Simulation summary

Calculations on monoclinic Ca6Li2NaN3Te3 (#12) with hybrid DFT (HSE06) yield an average distance from Li to its 2 nearest neighbors of 2.116 Å and an average distance from Na to its 2 nearest neighbors of 2.409 Å.